We ran ωB97X-V on the gas-phase reaction MoOF4 + SiH(NH2)3 → MoH(OSi(NH2)3)F4 (second reactant: a molecular model of a hydride on nitride; surface modeled: silicon nitride) (remark: the new group bends back onto the metal, which a surface may not allow) and found that its Hirshfeld charge on the Mo in the product is 0.96 e and its Hirshfeld charge on the Si in the product is 0.51 e.

When the gas-phase reaction Mo(cyclo[CH2CHCHCHCHCHCH])(CO)2 + SiH3NHSiH3 → MoH(cyclo[CH2CHCHCHCHCHCH])(N(SiH3)2)(CO)2 (second reactant: a molecular model of an imide bridge; surface modeled: silicon nitride) is calculated with ωB97X-D3(BJ), the Hirshfeld charge on the Mo in the product is 0.42 e.

When the gas-phase reaction MoH2Cp2 + Si(O)(OSiH3)2 → MoH(OSiH(OSiH3)2)Cp2 (second reactant: a molecular model of a silanone, which is an Si=O; surface modeled: silica) is calculated with ωB97X-D3(BJ), the Hirshfeld charge on the Mo in the product is 0.51 e and the Hirshfeld charge on the Si at the reaction site in the product is 0.47 e.

We ran ωB97X-D3(BJ) on the gas-phase reaction MoO2Br2 + Si(OH)(OSiH3)3 → MoO(OSi(OSiH3)3)(OH)Br2 (second reactant: a molecular model of a lone silanol; surface modeled: silica) and found that its Hirshfeld charge on the Mo in the product is 0.89 e.

When the gas-phase insertion MoO2F2 + SiH2 → MoO2(SiH2F)F is calculated with ωB97X-D3(BJ) (remark: a species has a lower, rearranged form), the Hirshfeld charge on the Mo in the product is 0.88 e and the Hirshfeld charge on the Si in the product is 0.30 e.

We ran ωB97X-D3(BJ) on the gas-phase addition MoO2(acac)2 + H2O → MoO(acac)2(OH)2 (acac: acetylacetonate) and found that its Hirshfeld charge on the Mo in the product is 0.99 e.

When the formation of MoO2(SiBrCl2)Br from MoO2Br2 and SiCl2 via gas-phase insertion is calculated with ωB97X-D3(BJ) (remark: a species has a lower, rearranged form), the Hirshfeld charge on the Mo in the product is 0.74 e and the Hirshfeld charge on the Si in the product is 0.18 e.

We ran ωB97X-D3(BJ) on the gas-phase oxidative addition Mo(CO)5 + CH3CH2I → Mo(C2H5)I(CO)5 (remark: a species has a lower, rearranged form) and found that its Hirshfeld charge on the Mo in the product is 0.25 e.